Computed values

Q: What does r2SCAN+SOC give for monoclinic TiY$_{4}$O$_{4}$Se$_{4}$ (C2/m) (remark: The undoped crystal's own electrons and holes change the coefficient by 10 μV/K or more up to 10¹⁸ per cm³ at 600 K and up to 10²⁰ at 900 K, and the second set's often at heavier doping and lower temperature too. Those values, of which some even have their sign reversed, hang on the gap, and on giving electrons and holes the same relaxation time. r2SCAN usually makes a gap too narrow. HSE06 gives these bands a gap of 1.18 eV)?
A: The S$_{undoped}$(300 K) with DOS scattering is -319 μV K⁻¹.

Q: What does r2SCAN+rVV10 give for the 197Au Mössbauer spectrum of monoclinic AuMnTe$_{2}$ (P2$_{1}$/m)?
A: The ΔE$_{Q}$(Au) is -3.63 mm/s, the zz component of the Au electric-field-gradient tensor in its principal axis system is -34.0 ×10²¹ V/m² and the (V$_{xx}$ − V$_{yy}$)/V$_{zz}$ at the Au site is 0.20.

Q: What does DFT (r2SCAN) give for tetragonal ZnPtSrSi$_{2}$ (I$\bar{4}$m2)?
A: The zz component of the Sr electric-field-gradient tensor in its principal axis system is -0.18 ×10²¹ V/m², the zz component of the Pt electric-field-gradient tensor in its principal axis system is -5.93 ×10²¹ V/m² and the (V$_{xx}$ − V$_{yy}$)/V$_{zz}$ at the Pt site is 0.00.

Task: estimate the r2SCAN+SOC result for VMnCo4Si2 (R-3m).
Answer: manganese orbital moment m$_{orb}$ for S ∥ c 0.015 μ_B, vanadium orbital moment m$_{orb}$ for S ∥ a 0.007 μ_B and manganese orbital moment m$_{orb}$ for S ∥ a 0.013 μ_B